- ZnTl3AsSe4 (P1, No. 1), -0.5% (001) biaxial strain: HSE06 hybrid DFT calculated Eg (direct) 0.757 eV, energy difference ΔE with respect to the unstrained lattice 0.273 meV per atom, direction-averaged in-plane stress σip (positive for tension) -0.272 GPa
- PbSi5Ge6 (C222, No. 21): GFN1-xTB (tight binding) calculated Eg (direct) 0.352 eV
- C14H4Se12 (P-1), on the lattice of C14H4S12: HSE06+D3(BJ) calculated Eg (direct) 1.497 eV
- LiO2Br (Cmcm, No. 63): HSE06+D3(BJ) calculated Eg (direct) 4.169 eV
- Ti2PtNiGe2 (R3m, No. 160): DFT-LDA calculated Eg (direct) 1.192 eV
- PbTaNO2 (P4/mmm): DFT (PBEsol) calculated Eg (direct) 0.532 eV
- Rb2AgBiBr6 (Fm-3m, No. 225), [111] axis strained uniaxially by +2%: HSE06@PBE calculated Eg (direct) 3.234 eV
- Ga7AlTe2Se6 (P3m1), +2% uniaxial strain along [1-100]: GLLB-SC calculated Eg (direct) 1.335 eV